Calculated properties

one-shot HSE06 on r2SCAN+rVV10 orbitals and geometries run on m-HfO2 (001) slab in vacuum (P21/c, 6 cation layers), 2×1 cell, bare, doped with 1 N for O and 1 F for O per 53 Å² cell, dopants in the second cation layer (remark: not checked against measurements) finished: solution energy (taking up HF and NH3 and giving off H2O) = 1.834 eV per N
LDA on r2SCAN+rVV10 geometries run on free-standing (100) slab of polar orthorhombic (Pca21) Hf0.5Zr0.5O2 with 6 cation layers, polar axis c, Hf and Zr in alternate planes, 1×2 cell, bare, doped with 1 N for O and 1 F for O per 51 Å² cell, dopants in the middle layers (remark: not checked against measurements; the doped film is only metastable) finished: solution energy (taking up HF and NH3 and giving off H2O) = 1.872 eV per N